Simulation summary

| Crystal | Theory | Remark | Result |
|---|---|---|---|
| gas-phase reaction YCp3(AsH3) → YCp3 + AsH3 | PBE0-D3(BJ) | not checked against measurements | bond dissociation enthalpy at 298 K 42.0 kJ mol⁻¹; ΔS(298 K, 1 bar) for the reaction 145 J/(mol K) |
| gas-phase reaction BCl(OiPr)2 → B(OiPr)2 + Cl | ωB97M(2)//PBE0-D3(BJ) | not checked against measurements | bond dissociation enthalpy at 298 K 516.3 kJ mol⁻¹ |
| gas-phase reaction AlF(OH)2 → Al(OH)2 + F | ωB97M-V//PBE0-D3(BJ) | not checked against measurements | bond dissociation enthalpy at 298 K 657.3 kJ mol⁻¹; ΔrG (298 K, 1 bar) 618 kJ mol⁻¹; ΔrG (500 K, 1 bar) 590 kJ mol⁻¹; ΔrG (700 K, 1 bar) 563 kJ mol⁻¹ |
| gas-phase reaction ZnCl → Zn + Cl | ωB97M(2)//PBE0-D3(BJ) | - | bond dissociation enthalpy at 298 K 210.1 kJ mol⁻¹ |
| gas-phase reaction SiI → Si + I | r2SCAN-D4//PBE0-D3(BJ) | - | bond dissociation enthalpy at 298 K 305.2 kJ mol⁻¹ |
| gas-phase reaction SiCl3(OSiMe3) → SiCl3 + OSiMe3 | ωB97M-V//PBE0-D3(BJ) | not checked against measurements | bond dissociation enthalpy at 298 K 573.5 kJ mol⁻¹; ΔrG (298 K, 1 bar) 518 kJ mol⁻¹; ΔrG (500 K, 1 bar) 478 kJ mol⁻¹; ΔrG (700 K, 1 bar) 439 kJ mol⁻¹ |
| gas-phase reaction ZrF2Cl2 → ZrF2Cl + Cl | CCSD(T)//PBE0-D3(BJ) | not checked against measurements | bond dissociation enthalpy at 298 K 481.6 kJ mol⁻¹ |
| gas-phase reaction Hf(NMe2)3(SH) → Hf(NMe2)3 + SH | ωB97M(2)//PBE0-D3(BJ) | not checked against measurements | bond dissociation enthalpy at 298 K 427.1 kJ mol⁻¹ |
| gas-phase reaction AlH2(NiPr2) → AlH2 + NiPr2 | CCSD(T)//PBE0-D3(BJ) | not checked against measurements | bond dissociation enthalpy at 298 K 393.0 kJ mol⁻¹ |
| gas-phase reaction ScCp2(OEt) → ScCp2 + OEt | r2SCAN-D4//PBE0-D3(BJ) | not checked against measurements | bond dissociation enthalpy at 298 K 424.9 kJ mol⁻¹ |
| the gas-phase reaction TiCp2(OtBu)2 → TiCp2(OtBu) + OtBu | PBE0-D3(BJ) | not checked against measurements | bond dissociation enthalpy at 298 K 249.5 kJ mol⁻¹; ΔS(298 K, 1 bar) for the reaction 207 J/(mol K) |
| gas-phase reaction MoO2F2 → MoOF2 + O | CCSD(T)//PBE0-D3(BJ) | not checked against measurements | bond dissociation enthalpy at 298 K 614.5 kJ mol⁻¹ |